Calculated properties

formula	symmetry	functional	surface energy [J/m²]
(110) gamma-S surface	P2/c	r2SCAN+rVV10	0.12